Simulation summary

Task: estimate the PBE result for ordered SrCa2Sn0.5Ge0.5O (Cmmm, no. 65) (remark: doubtful: it includes the strain energy of another functional's geometry).
Answer: formation energy from the elements -1.5 eV per atom

Task: estimate the LDA result for ordered NiGe0.5Si0.5 (Pmn21, no. 31).
Answer: formation energy from the elements -0.5 eV per atom

Q: What does vdW-DF give for ordered PtGe0.5Si0.5 (Pmma, no. 51) (remark: doubtful: it includes the strain energy of another functional's geometry)?
A: The formation energy from the elements is -0.3 eV per atom.

Task: estimate the MACE-MPA-0 (machine-learned potential) result for Al2Ga4P3Sb2As (Cm, no. 8).
Answer: formation energy from the elements -0.3 eV per atom

Task: estimate the r²SCAN result for Ti2N2O (Cmc21) (remark: doubtful: it includes the strain energy of another functional's geometry).
Answer: formation energy from the elements -2.0 eV per atom

Q: What does rSCAN give for Mo2WSi6 (C222, no. 21) (remark: doubtful: it includes the strain energy of another functional's geometry)?
A: The formation energy from the elements is -0.4 eV per atom.

Task: estimate the revPBE result for ordered Sn1.5Ge0.5SiN4 (Pm, no. 6) (remark: doubtful: it includes the strain energy of another functional's geometry).
Answer: formation energy from the elements 0.1 eV per atom

Q: What does PBEsol give for ordered K0.5Na0.5LiTe (Pmma, no. 51)?
A: The formation energy from the elements is -1.0 eV per atom.

Task: estimate the PBEsol result for ordered Cd0.4Hg0.2Zn0.4Se (Cm, no. 8).
Answer: formation energy from the elements -0.5 eV per atom

Task: estimate the PBEsol result for WHfN2 (P-6m2, no. 187) (remark: doubtful: it includes the strain energy of another functional's geometry).
Answer: formation energy from the elements -1.2 eV per atom

Q: What does PBE give for Cr2AgK3O8 (P-3m1, no. 164)?
A: The formation energy from the elements is -1.8 eV per atom.

Task: estimate the PBE+D3(BJ) result for a two-dimensional crystal of InTe (P-6m2, no. 187) (layer count 1).
Answer: formation energy from the elements -0.2 eV per atom

Q: What does PET-OMat-S (machine-learned potential) give for GaCu2Sr (R-3m, no. 166)?
A: The formation energy from the elements is -0.3 eV per atom.

Q: What does PBE+D3(BJ) give for Hf4S4Te3Se (P1) (remark: doubtful: it relaxed to a cell whose proportions differ from the given one's by over 8%)?
A: The formation energy from the elements is -1.3 eV per atom.

Q: What does vdW-DF-cx give for BiSbTe3 (C2/m, no. 12) (remark: doubtful: it includes the strain energy of another functional's geometry)?
A: The formation energy from the elements is -0.2 eV per atom.

Task: estimate the WC result for PdAu2 (I4/mmm) (remark: doubtful: it includes the strain energy of another functional's geometry).
Answer: formation energy from the elements 0.0 eV per atom